First-principles data

## InAl2BAs4 in Amm2
PET-MAD-S 1.6 (machine-learned potential) results
bulk modulus: 71 GPa

## B2 Co3 Fe1 in Fmm2
MACE-MPA-0 (machine-learned potential) results
bulk modulus: 235 GPa

## S3 Ta1 Te1 Zr1 in P3m1
r²SCAN+D3(BJ) results
bulk modulus: 46 GPa

## BaCaPd2O6 in Amm2
PBEsol results
bulk modulus: 144 GPa

## Cu1 Ga1 Mn1 in P63/mmc
SevenNet-l3i5 (machine-learned potential) results
bulk modulus: 79 GPa

## In2 N4 Sc1 Y1 in I-4m2
SevenNet-l3i5 (machine-learned potential) results
bulk modulus: 166 GPa

## BaRuIn3 in Pm-3m
PBEsol results
bulk modulus: 68 GPa

## BiSbSe3 in P2/m
PET-MAD-S 1.6+D3(BJ) (machine-learned potential) results
bulk modulus: 36 GPa